AgAl4AuCa6 (I4/mmm) was studied in PET-OMat-S (machine-learned potential) (remark: without LO-TO splitting), where its highest zone-center phonon frequency equals 219 cm⁻¹.
Al4Ga2La (Cmmm) was studied in DFT-HSE06, where its density of states within about 0.2 eV of the Fermi level equals 0.458 states/eV per atom.